Task: estimate the r²SCAN result for Nb₃CrC₄ (No. 221) (remark: doubtful).
Answer: mixing enthalpy with respect to Fm-3m NbC and Fm-3m CrC 11.95 meV/atom

Q: What does HSE06 give for NbCr₃C₄ (No. 221) (remark: doubtful: the cell and its end members may not have kept one structure)?
A: The mixing enthalpy with respect to Fm-3m NbC and Fm-3m CrC is 7.761 meV/atom.